Crystal & System & Theory & Remark & Result \\
\hline
substitutional Cl on the Ni site at the Σ3 (111)[1$\bar{1}$0] symmetric tilt grain boundary of CsCl-type NiAl & one solute atom per 0.57 nm² & RPBE & not checked against measurements & Rice-Wang change in work of separation per solute atom, solute at its most stable site on either fracture surface (negative if embrittling) -4.29 eV \\
phosphorus atom in place of aluminum at the Σ5 [001](310) symmetric tilt grain boundary in L12 Al$_3$Sc & one solute atom per 1.06 nm² & DFT (PBEsol) & not checked against measurements & Rice-Wang change in work of separation per solute atom, solute at its most stable site on either fracture surface (negative if embrittling) -0.58 eV \\
substitutional Sn on Ti sites at the (011) twin boundary of C54-TiSi$_2$ & one solute atom per 1.13 nm², with a the shortest axis and c the longest & RPBE & not checked against measurements; the fracture surfaces are metastable & Rice-Wang change in cleavage work per impurity atom (negative when embrittling), impurity left in place on cleavage -3.00 eV \\
NiSi (MnP prototype), (101) twin boundary, C interstitial & one solute atom per 1.01 nm² & DFT (r2SCAN) & not checked against measurements; the fracture surfaces are metastable & Rice-Wang change in work of separation per solute atom, solute at its most stable site on either fracture surface (negative if embrittling) -0.94 eV; change in work of separation per area, solute in the most favourable surface site on either side of the fracture -0.15 J/m^2; FS segregation energy of the solute from an interstitial site in bulk NiSi, minimum-energy site on either fracture surface (negative = bound) -2.29 eV \\
interstitial O at the metastable form of the coincidence interface of Si-terminated NiSi2(111) with N-terminated TiN(111) & one solute atom per 0.88 nm², matched at 7:12 surface cells, rotated by 10.9°, TiN strained by -2.8% and -2.8% & DFT (r2SCAN) & this method missed its lab check; an idealized interface, with no sites tried inside the TiN; the clean interface may be only metastable; a lower, rearranged form isn't counted; the fracture surfaces are metastable; a lower, rearranged form on a fracture surface isn't counted; the conductor would break within itself first & Rice-Wang strengthening energy per solute atom (positive = strengthening, negative = embrittling), solute remaining on the TiN surface 2.16 eV; change in work of separation per unit area, solute on the TiN fracture surface 0.39 J/m^2 \\
P at the coincidence interface of Rh(111) with β-Si3N4(0001) & one solute atom per 1.56 nm², matched at 25:3 surface cells, rotated by 30°, Si3N4 strained by 2% and 2% & DFT (r2SCAN) & this method missed its lab check; an idealized interface, with no sites tried inside the Si3N4; the host has moments that may be an artifact; may not be fully relaxed & Rice-Wang strengthening energy per solute atom (positive = strengthening, negative = embrittling), solute remaining on the Rh surface 0.00 eV; change in the Griffith work of interfacial separation due to the solute (solute on the Rh fracture surface) 0.00 J/m^2 \\
interfacial C in the Ru(0001)/bcc-Ta(110) coincidence-lattice supercell & one solute atom per 0.76 nm², matched at 6:5 surface cells, rotated by 19.5°, Ta strained by 0.2% and -1.8% & RPBE & the same calculation in r2SCAN missed its lab check; an idealized interface, with no sites tried inside the Ta; the conductor would break within itself first & Rice-Wang strengthening energy per solute atom (positive = strengthening, negative = embrittling), solute remaining on the Ru surface 0.09 eV \\
hydrogen at the coincidence-lattice interface of molybdenum (110) with the titanium-terminated (111) face of TiN & one solute atom per 0.98 nm², matched at 14:13 surface cells, rotated by 0.8°, TiN strained by 0.2% and -2.7% & DFT (PBEsol) & the same calculation in r2SCAN missed its lab check; an idealized interface, with no sites tried inside the TiN & Rice-Wang strengthening energy per solute atom (positive = strengthening, negative = embrittling), solute remaining on the TiN surface -0.84 eV \\
fluorine impurity at the (11$\bar{2}$2)[1$\bar{1}$00] symmetric tilt boundary in hexagonal close-packed ruthenium & one solute atom per 0.95 nm² & DFT (r2SCAN) & only its sign was checked against measurements; the host has moments that may be an artifact & Rice-Wang change in cleavage work per impurity atom (negative when embrittling), impurity left in place on cleavage -3.86 eV; W$_{sep}$(segregated) − W$_{sep}$(clean), as-cleaved solute position -0.65 J/m^2 \\
N solute atom in the [001]-tilt Σ5 (310) symmetric grain boundary of bcc Mo & one solute atom per 0.78 nm² & DFT (r2SCAN) & only its sign was checked against measurements & Rice-Wang change in cleavage work per impurity atom (negative when embrittling), impurity left in place on cleavage -0.94 eV; W$_{sep}$(segregated) − W$_{sep}$(clean), as-cleaved solute position -0.19 J/m^2 \\
interstitial F atom at the TiN(111)/C54-TiSi$_2$(001) coincidence interface with Ti termination on the TiN side & one solute atom per 1.38 nm², matched at 7:19 surface cells, rotated by 4.2°, TiN strained by -3.1% and -3.6%, with a the shortest axis and c the longest & RPBE & the same calculation in r2SCAN missed its lab check; an idealized interface, with no sites tried inside the TiN; the host has moments that may be an artifact; the interface was relaxed in a higher electronic state; the conductor would break within itself first & Rice-Wang strengthening energy per solute atom (positive = strengthening, negative = embrittling), solute remaining on the TiN surface -2.46 eV \\
Co segregated to the coincidence interface between Ru(0001) and N-terminated TaN(0001) in the WC structure & one solute atom per 1.01 nm², matched at 16:13 surface cells, rotated by 13.9°, TaN strained by 2.2% and 2.2% & RPBE & the same calculation in r2SCAN missed its lab check; an idealized interface, with no sites tried inside the TaN; the fracture surfaces are metastable & Rice-Wang strengthening energy per solute atom (positive = strengthening, negative = embrittling), solute remaining on the TaN surface 0.23 eV \\
W at the Mo(110)/α-quartz SiO$_2$(0001) coincidence interface with O-terminated SiO$_2$ & one solute atom per 1.19 nm², matched at 17:6 surface cells, rotated by 4.7°, SiO2 strained by -0.9% and -4.3% & RPBE & the same calculation in r2SCAN missed its lab check; an idealized interface, with no sites tried inside the SiO2; the partner has distorted; the conductor would break within itself first; the fracture surfaces are metastable; the bare oxygen-rich face may have a lower form & Rice-Wang strengthening energy per solute atom (positive = strengthening, negative = embrittling), solute remaining on the Mo surface 0.02 eV \\
Cl segregated at the Σ5 (310)[001] symmetric tilt grain boundary in fcc Rh & one solute atom per 0.91 nm² & RPBE & only its sign in r2SCAN was checked against measurements & Rice-Wang change in work of separation per solute atom, solute at its most stable site on either fracture surface (negative if embrittling) -3.70 eV \\
Mg at the Σ5 (310)[001] symmetric tilt grain boundary in fcc Al & one solute atom per 1.01 nm² & DFT (PBEsol) & only its sign in r2SCAN was checked against measurements & Rice-Wang change in cleavage work per impurity atom (negative when embrittling), impurity left in place on cleavage 0.14 eV \\
Co at the Ru/Ti coincidence interface (Ru(0001) ∥ Ti(0001)) & one solute atom per 1.01 nm², matched at 16:13 surface cells, rotated by 13.9°, Ti strained by 2.2% and 2.2% & DFT (PBEsol) & the same calculation in r2SCAN missed its lab check; an idealized interface, with no sites tried inside the Ti; the conductor would break within itself first & Rice-Wang strengthening energy per solute atom (positive = strengthening, negative = embrittling), solute remaining on the Ru surface 0.38 eV \\
interstitial N at the coincidence interface of Al3Sc(111) with two sheets of graphene & one solute atom per 0.87 nm², matched at 3:16 surface cells, rotated by 30°, graphene strained by 1.8% and 1.8% & RPBE+D4 & the same calculation in r2SCAN missed its lab check; an idealized interface, with no sites tried inside the graphene & change in work of separation per solute atom (Rice-Wang model, solute left on the graphene surface, negative for embrittlement) 5.51 eV \\
Sb substituting for Si at the metastable form of the coincidence interface of Si-terminated NiSi2(111) with O-terminated α-quartz SiO2(0001) & one solute atom per 0.88 nm², matched at 7:4 surface cells, rotated by 19.1°, SiO2 strained by 2.4% and 2.4% & DFT (r2SCAN) & this method missed its lab check; an idealized interface, with no sites tried inside the SiO2; the partner has distorted; the clean interface may be only metastable; the fracture surfaces are metastable; the conductor would break within itself first; the bare oxygen-rich face may have a lower form & Rice-Wang strengthening energy per solute atom (positive = strengthening, negative = embrittling), solute remaining on the NiSi$_2$ surface -0.64 eV; change in work of separation per unit area, solute on the NiSi$_2$ fracture surface -0.12 J/m^2 \\
S substituting for Sc at the coincidence interface of Al3Sc(111) with Ta-terminated WC-type TaN(0001) & one solute atom per 0.87 nm², matched at 1:4 surface cells, rotated by 0°, TaN strained by -1.6% and -1.6% & DFT (PBEsol) & the same calculation in r2SCAN missed its lab check; an idealized interface, with no sites tried inside the TaN; the conductor would break within itself first & Rice-Wang strengthening energy per solute atom (positive = strengthening, negative = embrittling), solute remaining on the TaN surface -2.08 eV \\
substitutional Mn on the Cu site at the metastable variant of the Σ5 (310)[001] symmetric tilt grain boundary in θ-CuAl$_2$ & one solute atom per 0.91 nm² & DFT (PBEsol) & not checked against measurements & Rice-Wang change in work of separation per solute atom, solute at its most stable site on either fracture surface (negative if embrittling) 0.59 eV \\
Zr at the Σ5 (001) twist grain boundary in fcc Cu & one solute atom per 0.64 nm² & DFT (PBEsol) & only its sign in r2SCAN was checked against measurements & Rice-Wang change in work of separation per solute atom, solute at its most stable site on either fracture surface (negative if embrittling) 0.47 eV \\
C impurity at the Σ9 (114)[1$\bar{1}$0] symmetric tilt grain boundary in face-centered cubic Ir & one solute atom per 1.25 nm² & DFT (r2SCAN) & only its sign was checked against measurements; the parted cell's thin grains changed as it relaxed & Rice-Wang change in work of separation per solute atom, solute at its most stable site on either fracture surface (negative if embrittling) -0.79 eV; change in work of separation per area, solute in the most favourable surface site on either side of the fracture -0.10 J/m^2 \\
B20-structured CoSi(001) / TiN(111) (Ti-terminated) coincidence interface containing interstitial F & one solute atom per 1.15 nm², matched at 6:15 surface cells, rotated by 0°, TiN strained by 1.5% and -2.4% & DFT (r2SCAN) & this method missed its lab check; an idealized interface, with no sites tried inside the TiN; may not be fully relaxed; the host has moments that may be an artifact; the interface was relaxed in a higher electronic state; the conductor would break within itself first & Rice-Wang strengthening energy per solute atom (positive = strengthening, negative = embrittling), solute remaining on the TiN surface -3.22 eV; change in work of separation per unit area, solute on the TiN fracture surface -0.45 J/m^2 \\
Mn substituting for Al at the coincidence interface of Al3Sc(111) with O-terminated α-quartz SiO2(0001) & one solute atom per 0.87 nm², matched at 3:4 surface cells, rotated by 30°, SiO2 strained by 1.7% and 1.7% & DFT (PBEsol) & the same calculation in r2SCAN missed its lab check; an idealized interface, with no sites tried inside the SiO2; the partner has distorted; a lower structure may exist; the conductor would break within itself first; the fracture surfaces are metastable; the bare oxygen-rich face may have a lower form & Rice-Wang strengthening energy per solute atom (positive = strengthening, negative = embrittling), solute remaining on the Al$_3$Sc surface 0.21 eV \\